Calculated properties

When Ga1 Sn3 in Cmcm is calculated with r²SCAN, the E_f is 0.20 eV atom⁻¹.

We ran r2SCAN+rVV10 on Mg1 Se3 Sr2 in Pnma and found that its m*_DOS (electrons) is 0.48 m_e, its effective density of states for electrons at T = 300 K is 8.3e+18 cm⁻³, its energy of the next conduction band above the lowest one is 0.13 eV, its hole effective mass m_h* is 0.93 m_e, its DOS effective mass m*_DOS (holes) is 1.0 m_e and its effective valence band density of states (300 K) is 2.5e+19 cm⁻³.

When Cr4 Mo1 Pt1 in F-43m is calculated with r²SCAN, the C11 is 314 GPa, the C12 is 148 GPa and the C44 is 112 GPa.

We ran r2SCAN+rVV10 on Ac1 Cs3 La2 Se6 in C2/m and found that its shortest La–Se bond length is 3.04 Å, its shortest Ac–Se bond length is 3.11 Å and its shortest Cs–Se bond length is 3.60 Å.

We ran r²SCAN on Ni1 O12 Pu3 Tl2 in C2/m and found that its m*_DOS (electrons) is 2.3 m_e, its effective density of states for electrons at T = 300 K is 8.5e+19 cm⁻³, its CB1–CB2 separation within the CBM spin channel is 0.05 eV, its E_CBM(opposite spin) − E_CBM is 0.34 eV, its hole effective mass m_h* is 3.8 m_e and its DOS effective mass m*_DOS (holes) is 2.7 m_e.

When Al1 Ir2 Ni1 Zn2 Zr3 in Amm2 is calculated with r²SCAN, the average Bader volume per Zr atom is 13.5 Å3, the average Bader volume per Ni atom is 18.9 Å3, the average Bader volume per Ir atom is 25.5 Å3, the average Bader volume per Zn atom is 15.0 Å3 and the average Bader volume per Al atom is 8.9 Å3.

We ran r²SCAN on Cu2 S4 Ti1 Tl2 in P42/mcm and found that its shortest Ti–S bond length is 2.27 Å, its shortest Cu–S bond length is 2.34 Å and its shortest Tl–S bond length is 3.35 Å.

When Bi3 K3 S8 Sn1 in R-3m is calculated with r2SCAN+rVV10, the average Bader volume per K atom is 21.4 Å3, the average Bader volume per Bi atom is 22.2 Å3, the average Bader volume per Sn atom is 14.9 Å3 and the average Bader volume per S atom is 32.0 Å3.

When Co1 In8 Sc2 in P4/mmm is calculated with r²SCAN, the shear modulus μ is 33.7 GPa, the modulus of elasticity is 87.8 GPa, the Poisson's ratio ν is 0.30, the ρ is 7.48 g/cm3, the hydrostatic bulk modulus is 74.0 GPa and the A^U is 0.15.

We ran r²SCAN on In1 Ru1 Sn1 in P4/nmm and found that its electronic density of states N(E_F) with SO coupling is 0.29 per eV per atom.

When Pd8 Zn1 in I4/mmm is calculated with r²SCAN, the average Bader volume per Pd atom is 15.2 Å3 and the average Bader volume per Zn atom is 10.9 Å3.

When Ta4NiPt in P4/mcc is calculated with r²SCAN, the C11 is 370 GPa, the C12 is 200 GPa, the C13 is 142 GPa, the C33 is 456 GPa, the C44 is 108 GPa and the C66 is 83.5 GPa.